Compound  Space group  Case  Theory  Result
1T-tantalum disulfide  -  2D form, layer number N = 1  rev-vdW-DF2  formation energy -1.11 eV per atom
manganese(II,III) oxide  I4₁/a, No. 88  neutral oxygen vacancy, 28 atoms per supercell  AM05  theoretical highest occupied to lowest unoccupied eigenvalue gap 0.042 eV